Relaxed structures from a DFT study of CH3OH adsorbed on Ir(111) precovered with 9.7 O per nm²

They can include metastable forms and reference structures, such as a clean host or a free molecule. Learned potentials proposed many of the starting structures, and made any amorphous part.

A slab (CH4Ir96O11), relaxed in rev-vdW-DF2 with the first 64 atoms held:
112
Lattice="10.9144 0 0 -5.4572 9.4522 0 0 0 30" pbc="T T F"
Ir 1.364 0.788 6
Ir 4.093 0.788 6
Ir 6.822 0.788 6
Ir 9.55 0.788 6
Ir 0 3.151 6
Ir 2.729 3.151 6
Ir 5.457 3.151 6
Ir 8.186 3.151 6
Ir -1.364 5.514 6
Ir 1.364 5.514 6
Ir 4.093 5.514 6
Ir 6.822 5.514 6
Ir -2.729 7.877 6
Ir 0 7.877 6
Ir 2.729 7.877 6
Ir 5.457 7.877 6
Ir 0 0 8.228
Ir 2.729 0 8.228
Ir 5.457 0 8.228
Ir 8.186 0 8.228
Ir -1.364 2.363 8.228
Ir 1.364 2.363 8.228
Ir 4.093 2.363 8.228
Ir 6.822 2.363 8.228
Ir -2.729 4.726 8.228
Ir 0 4.726 8.228
Ir 2.729 4.726 8.228
Ir 5.457 4.726 8.228
Ir -4.093 7.089 8.228
Ir -1.364 7.089 8.228
Ir 1.364 7.089 8.228
Ir 4.093 7.089 8.228
Ir 0 1.575 10.456
Ir 2.729 1.575 10.456
Ir 5.457 1.575 10.456
Ir 8.186 1.575 10.456
Ir -1.364 3.938 10.456
Ir 1.364 3.938 10.456
Ir 4.093 3.938 10.456
Ir 6.822 3.938 10.456
Ir -2.729 6.301 10.456
Ir 0 6.301 10.456
Ir 2.729 6.301 10.456
Ir 5.457 6.301 10.456
Ir -4.093 8.665 10.456
Ir -1.364 8.665 10.456
Ir 1.364 8.665 10.456
Ir 4.093 8.665 10.456
Ir 1.364 0.788 12.684
Ir 4.093 0.788 12.684
Ir 6.822 0.788 12.684
Ir 9.55 0.788 12.684
Ir 0 3.151 12.684
Ir 2.729 3.151 12.684
Ir 5.457 3.151 12.684
Ir 8.186 3.151 12.684
Ir -1.364 5.514 12.684
Ir 1.364 5.514 12.684
Ir 4.093 5.514 12.684
Ir 6.822 5.514 12.684
Ir -2.729 7.877 12.684
Ir 0 7.877 12.684
Ir 2.729 7.877 12.684
Ir 5.457 7.877 12.684
Ir 4.101 2.359 14.85
Ir 2.738 0.002 14.92
Ir 8.185 0.001 14.925
Ir -1.365 2.367 14.851
Ir 1.346 2.366 14.91
Ir 6.834 2.365 14.936
Ir -2.708 4.74 14.916
Ir 2.717 4.741 14.909
Ir 5.46 4.719 14.918
Ir -4.092 7.089 14.856
Ir -1.365 7.065 14.914
Ir 1.36 7.088 14.85
Ir 4.1 7.084 14.938
Ir -5.448 9.448 14.939
Ir 0.004 9.444 14.941
Ir 0.005 4.722 14.966
Ir 2.781 1.564 17.078
Ir 5.465 1.574 17.128
Ir 4.129 3.901 17.073
Ir 6.755 3.91 17.142
Ir -1.372 8.741 17.148
Ir 0.042 1.564 17.183
Ir 8.146 1.576 17.168
Ir 1.413 3.91 17.211
Ir -1.385 3.982 17.21
Ir 5.441 6.212 17.164
Ir -2.7 6.288 17.211
Ir -0.046 6.289 17.205
Ir 2.76 6.271 17.182
Ir -4.022 8.725 17.166
Ir 1.346 8.697 17.165
Ir 4.077 8.673 17.159
O 9.547 0.797 18.436
O 8.113 3.145 18.445
O -0.03 7.926 18.439
O 2.719 7.874 18.437
O 5.497 7.854 18.358
O 0.004 3.131 18.453
O 2.886 3.061 18.482
O 1.385 5.519 18.453
O 6.794 5.462 18.47
O -2.696 7.929 18.477
O 5.325 1.867 19.34
H 4.406 2.174 19.508
H 6.774 0.641 20.125
H 5.105 0.004 20.314
C 5.735 0.902 20.348
H 5.675 1.394 21.328

A slab (CH4Ir96O11), relaxed in rev-vdW-DF2 with the first 64 atoms held:
112
Lattice="10.9144 0 0 -5.4572 9.4522 0 0 0 30" pbc="T T F"
Ir 1.364 0.788 6
Ir 4.093 0.788 6
Ir 6.822 0.788 6
Ir 9.55 0.788 6
Ir 0 3.151 6
Ir 2.729 3.151 6
Ir 5.457 3.151 6
Ir 8.186 3.151 6
Ir -1.364 5.514 6
Ir 1.364 5.514 6
Ir 4.093 5.514 6
Ir 6.822 5.514 6
Ir -2.729 7.877 6
Ir 0 7.877 6
Ir 2.729 7.877 6
Ir 5.457 7.877 6
Ir 0 0 8.228
Ir 2.729 0 8.228
Ir 5.457 0 8.228
Ir 8.186 0 8.228
Ir -1.364 2.363 8.228
Ir 1.364 2.363 8.228
Ir 4.093 2.363 8.228
Ir 6.822 2.363 8.228
Ir -2.729 4.726 8.228
Ir 0 4.726 8.228
Ir 2.729 4.726 8.228
Ir 5.457 4.726 8.228
Ir -4.093 7.089 8.228
Ir -1.364 7.089 8.228
Ir 1.364 7.089 8.228
Ir 4.093 7.089 8.228
Ir 0 1.575 10.456
Ir 2.729 1.575 10.456
Ir 5.457 1.575 10.456
Ir 8.186 1.575 10.456
Ir -1.364 3.938 10.456
Ir 1.364 3.938 10.456
Ir 4.093 3.938 10.456
Ir 6.822 3.938 10.456
Ir -2.729 6.301 10.456
Ir 0 6.301 10.456
Ir 2.729 6.301 10.456
Ir 5.457 6.301 10.456
Ir -4.093 8.665 10.456
Ir -1.364 8.665 10.456
Ir 1.364 8.665 10.456
Ir 4.093 8.665 10.456
Ir 1.364 0.788 12.684
Ir 4.093 0.788 12.684
Ir 6.822 0.788 12.684
Ir 9.55 0.788 12.684
Ir 0 3.151 12.684
Ir 2.729 3.151 12.684
Ir 5.457 3.151 12.684
Ir 8.186 3.151 12.684
Ir -1.364 5.514 12.684
Ir 1.364 5.514 12.684
Ir 4.093 5.514 12.684
Ir 6.822 5.514 12.684
Ir -2.729 7.877 12.684
Ir 0 7.877 12.684
Ir 2.729 7.877 12.684
Ir 5.457 7.877 12.684
Ir 1.365 2.368 14.844
Ir 5.466 0.004 14.932
Ir 8.204 0.013 14.903
Ir 10.896 0.01 14.913
Ir 4.092 2.35 14.915
Ir 6.822 2.378 14.887
Ir -0.01 4.715 14.877
Ir 2.736 4.723 14.93
Ir 5.472 4.735 14.911
Ir 8.187 4.703 14.917
Ir -1.382 7.088 14.896
Ir 1.366 7.084 14.912
Ir 4.107 7.081 14.89
Ir -2.743 9.437 14.883
Ir -1.353 2.358 14.963
Ir -4.092 7.086 14.951
Ir 5.391 1.532 17.145
Ir 2.744 1.561 17.079
Ir 1.39 3.932 17.093
Ir 0.011 6.332 17.08
Ir 1.315 8.602 17.122
Ir -4.025 8.682 17.129
Ir -1.361 8.661 17.117
Ir 0.021 1.546 17.201
Ir 8.23 1.518 17.182
Ir 3.989 3.846 17.156
Ir -1.322 3.97 17.248
Ir 2.626 6.257 17.159
Ir 5.445 6.284 17.228
Ir -2.685 6.373 17.157
Ir 4.084 8.716 17.174
Ir 6.818 3.91 17.257
O 6.772 0.723 18.407
O 3.987 5.443 18.416
O 2.675 7.845 18.44
O 5.479 7.937 18.425
O 1.506 0.79 18.487
O 5.343 3.082 18.462
O 8.22 3.068 18.473
O 0.135 3.175 18.462
O -1.27 5.644 18.472
O 6.892 5.574 18.469
O -1.635 8.633 19.34
H -2.309 9.316 19.543
H 0.104 7.828 20.076
H 5.426 0.151 20.317
C -0.574 8.649 20.334
H -1.029 8.465 21.316

A slab (CH4Ir96O11), relaxed in rev-vdW-DF2 with the first 64 atoms held:
112
Lattice="10.9144 0 0 -5.4572 9.4522 0 0 0 30" pbc="T T F"
Ir 1.364 0.788 6
Ir 4.093 0.788 6
Ir 6.822 0.788 6
Ir 9.55 0.788 6
Ir 0 3.151 6
Ir 2.729 3.151 6
Ir 5.457 3.151 6
Ir 8.186 3.151 6
Ir -1.364 5.514 6
Ir 1.364 5.514 6
Ir 4.093 5.514 6
Ir 6.822 5.514 6
Ir -2.729 7.877 6
Ir 0 7.877 6
Ir 2.729 7.877 6
Ir 5.457 7.877 6
Ir 0 0 8.228
Ir 2.729 0 8.228
Ir 5.457 0 8.228
Ir 8.186 0 8.228
Ir -1.364 2.363 8.228
Ir 1.364 2.363 8.228
Ir 4.093 2.363 8.228
Ir 6.822 2.363 8.228
Ir -2.729 4.726 8.228
Ir 0 4.726 8.228
Ir 2.729 4.726 8.228
Ir 5.457 4.726 8.228
Ir -4.093 7.089 8.228
Ir -1.364 7.089 8.228
Ir 1.364 7.089 8.228
Ir 4.093 7.089 8.228
Ir 0 1.575 10.456
Ir 2.729 1.575 10.456
Ir 5.457 1.575 10.456
Ir 8.186 1.575 10.456
Ir -1.364 3.938 10.456
Ir 1.364 3.938 10.456
Ir 4.093 3.938 10.456
Ir 6.822 3.938 10.456
Ir -2.729 6.301 10.456
Ir 0 6.301 10.456
Ir 2.729 6.301 10.456
Ir 5.457 6.301 10.456
Ir -4.093 8.665 10.456
Ir -1.364 8.665 10.456
Ir 1.364 8.665 10.456
Ir 4.093 8.665 10.456
Ir 1.364 0.788 12.684
Ir 4.093 0.788 12.684
Ir 6.822 0.788 12.684
Ir 9.55 0.788 12.684
Ir 0 3.151 12.684
Ir 2.729 3.151 12.684
Ir 5.457 3.151 12.684
Ir 8.186 3.151 12.684
Ir -1.364 5.514 12.684
Ir 1.364 5.514 12.684
Ir 4.093 5.514 12.684
Ir 6.822 5.514 12.684
Ir -2.729 7.877 12.684
Ir 0 7.877 12.684
Ir 2.729 7.877 12.684
Ir 5.457 7.877 12.684
Ir 8.183 0.015 14.887
Ir 1.37 2.344 14.919
Ir -1.356 2.367 14.929
Ir 4.093 2.366 14.915
Ir 6.825 2.362 14.936
Ir -2.728 4.747 14.881
Ir -0.005 4.712 14.894
Ir 2.719 4.736 14.903
Ir 5.476 4.715 14.877
Ir -1.376 7.11 14.917
Ir 1.369 7.082 14.915
Ir 4.114 7.097 14.905
Ir -2.731 9.449 14.853
Ir 0.003 9.427 14.915
Ir 5.454 9.428 14.912
Ir -4.091 7.092 14.964
Ir 0.028 1.629 17.122
Ir 5.41 1.657 17.139
Ir -1.292 3.949 17.149
Ir 1.372 3.942 17.12
Ir 4.081 3.925 17.084
Ir 2.672 6.249 17.142
Ir 0.042 6.294 17.091
Ir 2.751 1.642 17.16
Ir 8.21 1.563 17.183
Ir 6.787 3.915 17.164
Ir -2.69 6.295 17.248
Ir 5.43 6.319 17.174
Ir 1.324 8.569 17.169
Ir 4.135 8.597 17.183
Ir -4.129 8.664 17.206
Ir -1.33 8.68 17.194
O 6.763 0.756 18.364
O 9.609 0.768 18.421
O 8.223 3.18 18.434
O 4.038 5.426 18.44
O 6.768 5.482 18.449
O 1.374 0.886 18.454
O 4.104 0.858 18.469
O -1.21 5.517 18.473
O 2.709 7.804 18.469
O -2.717 7.925 18.471
O 1.206 3.746 19.351
H 1.535 2.853 19.583
H 1.175 5.671 20.062
C 1.648 4.722 20.336
H 2.74 4.827 20.323
H 1.287 4.394 21.32

A slab (CH4Ir96O11), relaxed in rev-vdW-DF2 with the first 64 atoms held:
112
Lattice="10.9144 0 0 -5.4572 9.4522 0 0 0 30" pbc="T T F"
Ir 1.364 0.788 6
Ir 4.093 0.788 6
Ir 6.822 0.788 6
Ir 9.55 0.788 6
Ir 0 3.151 6
Ir 2.729 3.151 6
Ir 5.457 3.151 6
Ir 8.186 3.151 6
Ir -1.364 5.514 6
Ir 1.364 5.514 6
Ir 4.093 5.514 6
Ir 6.822 5.514 6
Ir -2.729 7.877 6
Ir 0 7.877 6
Ir 2.729 7.877 6
Ir 5.457 7.877 6
Ir 0 0 8.228
Ir 2.729 0 8.228
Ir 5.457 0 8.228
Ir 8.186 0 8.228
Ir -1.364 2.363 8.228
Ir 1.364 2.363 8.228
Ir 4.093 2.363 8.228
Ir 6.822 2.363 8.228
Ir -2.729 4.726 8.228
Ir 0 4.726 8.228
Ir 2.729 4.726 8.228
Ir 5.457 4.726 8.228
Ir -4.093 7.089 8.228
Ir -1.364 7.089 8.228
Ir 1.364 7.089 8.228
Ir 4.093 7.089 8.228
Ir 0 1.575 10.456
Ir 2.729 1.575 10.456
Ir 5.457 1.575 10.456
Ir 8.186 1.575 10.456
Ir -1.364 3.938 10.456
Ir 1.364 3.938 10.456
Ir 4.093 3.938 10.456
Ir 6.822 3.938 10.456
Ir -2.729 6.301 10.456
Ir 0 6.301 10.456
Ir 2.729 6.301 10.456
Ir 5.457 6.301 10.456
Ir -4.093 8.665 10.456
Ir -1.364 8.665 10.456
Ir 1.364 8.665 10.456
Ir 4.093 8.665 10.456
Ir 1.364 0.788 12.684
Ir 4.093 0.788 12.684
Ir 6.822 0.788 12.684
Ir 9.55 0.788 12.684
Ir 0 3.151 12.684
Ir 2.729 3.151 12.684
Ir 5.457 3.151 12.684
Ir 8.186 3.151 12.684
Ir -1.364 5.514 12.684
Ir 1.364 5.514 12.684
Ir 4.093 5.514 12.684
Ir 6.822 5.514 12.684
Ir -2.729 7.877 12.684
Ir 0 7.877 12.684
Ir 2.729 7.877 12.684
Ir 5.457 7.877 12.684
Ir -2.727 4.727 14.845
Ir 5.458 0.002 14.855
Ir 1.367 2.358 14.918
Ir 4.113 2.375 14.911
Ir 6.82 2.361 14.943
Ir 9.539 2.355 14.883
Ir 0.004 4.719 14.925
Ir 2.727 4.728 14.857
Ir 5.455 4.718 14.941
Ir -1.362 7.085 14.92
Ir 1.384 7.099 14.913
Ir 4.091 7.088 14.942
Ir 6.806 7.089 14.898
Ir -5.453 9.449 14.857
Ir -2.723 9.445 14.923
Ir 2.724 9.446 14.944
Ir 2.638 1.528 17.128
Ir 0.029 1.574 17.108
Ir -1.347 3.952 17.107
Ir -0.094 6.239 17.149
Ir -2.703 6.302 17.105
Ir 5.457 1.603 17.189
Ir 8.216 1.587 17.207
Ir 1.291 3.879 17.174
Ir 4.104 3.887 17.197
Ir 6.813 3.925 17.185
Ir 2.712 6.32 17.195
Ir 5.475 6.292 17.198
Ir -1.422 8.601 17.155
Ir 1.372 8.613 17.198
Ir -4.055 8.687 17.153
Ir 4.064 8.657 17.181
O 4.044 0.767 18.408
O 9.651 0.819 18.447
O 2.679 3.089 18.439
O 1.301 5.483 18.422
O 6.918 5.54 18.447
O -0.052 7.816 18.442
O 5.49 7.919 18.418
O 6.808 0.76 18.456
O 8.262 3.217 18.451
O 4.073 5.484 18.459
H 2.831 0.208 19.898
O -3.458 9.149 19.935
H -2.364 7.392 20.332
H -4.13 7.348 20.628
C -3.227 7.965 20.711
H -3.058 8.221 21.768

A slab (CH4Ir96O11), relaxed in rev-vdW-DF2 with the first 64 atoms held:
112
Lattice="10.9144 0 0 -5.4572 9.4522 0 0 0 30" pbc="T T F"
Ir 1.364 0.788 6
Ir 4.093 0.788 6
Ir 6.822 0.788 6
Ir 9.55 0.788 6
Ir 0 3.151 6
Ir 2.729 3.151 6
Ir 5.457 3.151 6
Ir 8.186 3.151 6
Ir -1.364 5.514 6
Ir 1.364 5.514 6
Ir 4.093 5.514 6
Ir 6.822 5.514 6
Ir -2.729 7.877 6
Ir 0 7.877 6
Ir 2.729 7.877 6
Ir 5.457 7.877 6
Ir 0 0 8.228
Ir 2.729 0 8.228
Ir 5.457 0 8.228
Ir 8.186 0 8.228
Ir -1.364 2.363 8.228
Ir 1.364 2.363 8.228
Ir 4.093 2.363 8.228
Ir 6.822 2.363 8.228
Ir -2.729 4.726 8.228
Ir 0 4.726 8.228
Ir 2.729 4.726 8.228
Ir 5.457 4.726 8.228
Ir -4.093 7.089 8.228
Ir -1.364 7.089 8.228
Ir 1.364 7.089 8.228
Ir 4.093 7.089 8.228
Ir 0 1.575 10.456
Ir 2.729 1.575 10.456
Ir 5.457 1.575 10.456
Ir 8.186 1.575 10.456
Ir -1.364 3.938 10.456
Ir 1.364 3.938 10.456
Ir 4.093 3.938 10.456
Ir 6.822 3.938 10.456
Ir -2.729 6.301 10.456
Ir 0 6.301 10.456
Ir 2.729 6.301 10.456
Ir 5.457 6.301 10.456
Ir -4.093 8.665 10.456
Ir -1.364 8.665 10.456
Ir 1.364 8.665 10.456
Ir 4.093 8.665 10.456
Ir 1.364 0.788 12.684
Ir 4.093 0.788 12.684
Ir 6.822 0.788 12.684
Ir 9.55 0.788 12.684
Ir 0 3.151 12.684
Ir 2.729 3.151 12.684
Ir 5.457 3.151 12.684
Ir 8.186 3.151 12.684
Ir -1.364 5.514 12.684
Ir 1.364 5.514 12.684
Ir 4.093 5.514 12.684
Ir 6.822 5.514 12.684
Ir -2.729 7.877 12.684
Ir 0 7.877 12.684
Ir 2.729 7.877 12.684
Ir 5.457 7.877 12.684
Ir 2.712 0.006 14.917
Ir 5.462 0.002 14.916
Ir 8.197 0.009 14.906
Ir 4.076 2.345 14.885
Ir -1.34 2.373 14.921
Ir 1.352 2.375 14.904
Ir 6.84 2.365 14.906
Ir 0.002 4.707 14.906
Ir 2.751 4.739 14.9
Ir 5.455 4.719 14.93
Ir 8.169 4.723 14.884
Ir -4.072 7.102 14.916
Ir -1.365 7.074 14.925
Ir 1.34 7.08 14.889
Ir 4.088 7.085 14.931
Ir 5.444 9.439 14.879
Ir 5.464 1.496 17.107
Ir 2.779 1.555 17.128
Ir 5.401 6.261 17.147
Ir -4.031 8.654 17.15
Ir -1.329 8.688 17.125
Ir 1.304 8.694 17.11
Ir 8.157 1.539 17.158
Ir 0.047 1.635 17.189
Ir -1.292 3.939 17.187
Ir 1.328 3.914 17.159
Ir 6.845 3.902 17.2
Ir 4.102 3.954 17.158
Ir 2.745 6.282 17.159
Ir -2.686 6.356 17.162
Ir -0.001 6.357 17.151
Ir 4.091 8.686 17.202
O 9.559 0.827 18.442
O 5.428 3.013 18.439
O 2.746 3.144 18.43
O 8.227 3.114 18.44
O 1.364 5.525 18.435
O 6.819 5.554 18.408
O 5.495 7.837 18.417
O 2.612 7.902 18.433
O 1.474 0.749 18.483
O -1.337 5.574 18.471
O -1.579 8.679 19.367
H -2.367 9.246 19.523
H 5.257 0.664 20.076
H 0.327 8.394 20.083
C -0.509 9.078 20.268
H -0.872 8.961 21.297

A slab (Ir96O10), relaxed in rev-vdW-DF2 with the first 64 atoms held:
106
Lattice="10.9144 0 0 -5.4572 9.4522 0 0 0 30" pbc="T T F"
Ir 1.364 0.788 6
Ir 4.093 0.788 6
Ir 6.822 0.788 6
Ir 9.55 0.788 6
Ir 0 3.151 6
Ir 2.729 3.151 6
Ir 5.457 3.151 6
Ir 8.186 3.151 6
Ir -1.364 5.514 6
Ir 1.364 5.514 6
Ir 4.093 5.514 6
Ir 6.822 5.514 6
Ir -2.729 7.877 6
Ir 0 7.877 6
Ir 2.729 7.877 6
Ir 5.457 7.877 6
Ir 0 0 8.228
Ir 2.729 0 8.228
Ir 5.457 0 8.228
Ir 8.186 0 8.228
Ir -1.364 2.363 8.228
Ir 1.364 2.363 8.228
Ir 4.093 2.363 8.228
Ir 6.822 2.363 8.228
Ir -2.729 4.726 8.228
Ir 0 4.726 8.228
Ir 2.729 4.726 8.228
Ir 5.457 4.726 8.228
Ir -4.093 7.089 8.228
Ir -1.364 7.089 8.228
Ir 1.364 7.089 8.228
Ir 4.093 7.089 8.228
Ir 0 1.575 10.456
Ir 2.729 1.575 10.456
Ir 5.457 1.575 10.456
Ir 8.186 1.575 10.456
Ir -1.364 3.938 10.456
Ir 1.364 3.938 10.456
Ir 4.093 3.938 10.456
Ir 6.822 3.938 10.456
Ir -2.729 6.301 10.456
Ir 0 6.301 10.456
Ir 2.729 6.301 10.456
Ir 5.457 6.301 10.456
Ir -4.093 8.665 10.456
Ir -1.364 8.665 10.456
Ir 1.364 8.665 10.456
Ir 4.093 8.665 10.456
Ir 1.364 0.788 12.684
Ir 4.093 0.788 12.684
Ir 6.822 0.788 12.684
Ir 9.55 0.788 12.684
Ir 0 3.151 12.684
Ir 2.729 3.151 12.684
Ir 5.457 3.151 12.684
Ir 8.186 3.151 12.684
Ir -1.364 5.514 12.684
Ir 1.364 5.514 12.684
Ir 4.093 5.514 12.684
Ir 6.822 5.514 12.684
Ir -2.729 7.877 12.684
Ir 0 7.877 12.684
Ir 2.729 7.877 12.684
Ir 5.457 7.877 12.684
Ir 4.098 2.36 14.844
Ir 2.736 0 14.919
Ir 8.186 0 14.923
Ir -1.363 2.368 14.855
Ir 1.348 2.367 14.913
Ir 6.841 2.371 14.915
Ir -2.709 4.741 14.92
Ir 2.717 4.738 14.913
Ir 5.46 4.72 14.919
Ir -4.093 7.089 14.858
Ir -1.367 7.064 14.92
Ir 1.361 7.085 14.855
Ir 4.1 7.083 14.938
Ir -5.448 9.449 14.937
Ir 0.003 9.431 14.915
Ir 0.001 4.725 14.955
Ir 2.789 1.567 17.094
Ir 5.458 1.575 17.057
Ir 4.13 3.89 17.094
Ir 0.039 1.563 17.183
Ir 8.127 1.581 17.174
Ir 1.408 3.913 17.216
Ir 6.742 3.893 17.165
Ir -1.383 3.983 17.206
Ir 5.439 6.204 17.166
Ir -2.703 6.287 17.206
Ir -0.048 6.295 17.206
Ir 2.759 6.274 17.183
Ir -4.018 8.729 17.165
Ir 1.33 8.712 17.175
Ir 4.069 8.678 17.158
Ir -1.365 8.756 17.165
O 5.494 7.856 18.344
O 9.537 0.802 18.426
O 0 3.131 18.45
O 8.122 3.152 18.447
O -0.034 7.931 18.447
O 2.71 7.881 18.427
O 2.855 3.077 18.459
O 1.382 5.524 18.451
O 6.796 5.461 18.468
O -2.696 7.926 18.468
